Simulation summary

## tetragonal Ba$_{3}$SrCa$_{2}$ (P4/mmm)
r²SCAN results
average volume of barium atoms by Bader partitioning: 47.5 Å3
average volume of strontium atoms by Bader partitioning: 63.6 Å3
average volume of calcium atoms by Bader partitioning: 67.0 Å3

## BrCl (Cmcm)
r²SCAN+rVV10 results
average volume of bromine atoms by Bader partitioning: 29.9 Å3
average volume of chlorine atoms by Bader partitioning: 26.3 Å3

## monoclinic MnVO$_{4}$·H$_{2}$O (C2/c)
r²SCAN+U results
average volume of manganese atoms by Bader partitioning: 8.2 Å3
average volume of vanadium atoms by Bader partitioning: 7.5 Å3
average volume of oxygen atoms by Bader partitioning: 16.2 Å3
average volume of hydrogen atoms by Bader partitioning: 1.8 Å3

## tetragonal Ba$_{2}$NiPt$_{3}$Sn$_{4}$ (P$\bar{4}$m2)
r²SCAN results
average volume of barium atoms by Bader partitioning: 25.4 Å3
average volume of nickel atoms by Bader partitioning: 18.0 Å3
average volume of platinum atoms by Bader partitioning: 27.2 Å3
average volume of tin atoms by Bader partitioning: 22.0 Å3

## Ag2CuCdCl6 (P1)
r²SCAN+U results
average volume of silver atoms by Bader partitioning: 20.7 Å3
average volume of copper atoms by Bader partitioning: 11.3 Å3
average volume of cadmium atoms by Bader partitioning: 16.2 Å3
average volume of chlorine atoms by Bader partitioning: 26.3 Å3

## monoclinic SiBr$_{2}$F$_{10}$ (P2$_{1}$/c)
r²SCAN+rVV10 results
average volume of silicon atoms by Bader partitioning: 2.3 Å3
average volume of bromine atoms by Bader partitioning: 18.1 Å3
average volume of fluorine atoms by Bader partitioning: 13.9 Å3

## orthorhombic BiMn$_{2}$O$_{2}$(PO$_{4}$) (Pnma)
r²SCAN+U results
average volume of bismuth atoms by Bader partitioning: 20.5 Å3
average volume of manganese atoms by Bader partitioning: 11.2 Å3
average volume of phosphorus atoms by Bader partitioning: 2.8 Å3
average volume of oxygen atoms by Bader partitioning: 14.4 Å3

## monoclinic C$_{32}$H$_{20}$Cl$_{4}$Cu$_{2}$N$_{2}$O$_{8}$ (C2/m)
r²SCAN+rVV10 results
average volume of nitrogen atoms by Bader partitioning: 13.0 Å3
average volume of hydrogen atoms by Bader partitioning: 6.2 Å3
average volume of copper atoms by Bader partitioning: 9.1 Å3
average volume of carbon atoms by Bader partitioning: 10.2 Å3
average volume of oxygen atoms by Bader partitioning: 15.1 Å3
average volume of chlorine atoms by Bader partitioning: 29.5 Å3

## TaRh6In5 (Cmmm)
r²SCAN results
average volume of tantalum atoms by Bader partitioning: 13.1 Å3
average volume of rhodium atoms by Bader partitioning: 18.0 Å3
average volume of indium atoms by Bader partitioning: 15.1 Å3

## orthorhombic NaEuAsS$_{4}$ (Ama2)
r²SCAN results
average volume of sodium atoms by Bader partitioning: 9.8 Å3
average volume of europium atoms by Bader partitioning: 20.4 Å3
average volume of arsenic atoms by Bader partitioning: 14.2 Å3
average volume of sulfur atoms by Bader partitioning: 31.0 Å3

## triclinic C$_{12}$H$_{11}$Cl$_{2}$N$_{3}$Zn (P$\bar{1}$)
r²SCAN+rVV10 results
average volume of zinc atoms by Bader partitioning: 12.2 Å3
average volume of carbon atoms by Bader partitioning: 10.0 Å3
average volume of nitrogen atoms by Bader partitioning: 14.4 Å3
average volume of hydrogen atoms by Bader partitioning: 5.9 Å3
average volume of chlorine atoms by Bader partitioning: 33.6 Å3

## monoclinic Ba$_{3}$SrAu$_{2}$ (C2/m)
r²SCAN+rVV10 results
average volume of barium atoms by Bader partitioning: 45.1 Å3
average volume of strontium atoms by Bader partitioning: 40.9 Å3
average volume of gold atoms by Bader partitioning: 50.4 Å3

## tetragonal Ba$_{2}$RhAgGa (P4/nmm)
r²SCAN results
average volume of barium atoms by Bader partitioning: 33.3 Å3
average volume of rhodium atoms by Bader partitioning: 22.4 Å3
average volume of silver atoms by Bader partitioning: 45.0 Å3
average volume of gallium atoms by Bader partitioning: 28.2 Å3

## tetragonal Sr$_{3}$Ca$_{12}$Al (P4/mmm)
r²SCAN results
average volume of strontium atoms by Bader partitioning: 32.4 Å3
average volume of calcium atoms by Bader partitioning: 42.4 Å3
average volume of aluminum atoms by Bader partitioning: 72.5 Å3

## triclinic C$_{15}$H$_{13}$ClN$_{2}$O$_{3}$ (P$\bar{1}$)
r²SCAN+rVV10 results
average volume of carbon atoms by Bader partitioning: 9.8 Å3
average volume of hydrogen atoms by Bader partitioning: 4.8 Å3
average volume of oxygen atoms by Bader partitioning: 17.6 Å3
average volume of nitrogen atoms by Bader partitioning: 13.3 Å3
average volume of chlorine atoms by Bader partitioning: 35.6 Å3

## orthorhombic Ti$_{2}$ZnGe$_{3}$ (Amm2)
r²SCAN results
average volume of titanium atoms by Bader partitioning: 10.8 Å3
average volume of zinc atoms by Bader partitioning: 14.3 Å3
average volume of germanium atoms by Bader partitioning: 19.4 Å3